At the harmonic transition-state theory on optB88-vdW//rev-vdW-DF2 level, the reaction RhF* → Rh* + F* on Rh(111) (remark: the same calculation in rev-vdW-DF2 missed its lab check on barriers) shows a log10 k_fwd (s⁻¹) at 200 °C of 5.3, a log10 k_fwd (s⁻¹) at 300 °C of 6.6, a log10 k_fwd (s⁻¹) at 400 °C of 7.5 and a log10 of the backward rate constant in site⁻¹ s⁻¹ at 300 °C and unit coverages of 12.0.
According to CCSD(T)//PBE0-D3(BJ), the gas-phase reaction SiI3N(CH3)2 → CH3NCH2 + SiHI3 (remark: not checked against measurements) has a reaction enthalpy at 298 K of 163.2 kJ mol⁻¹.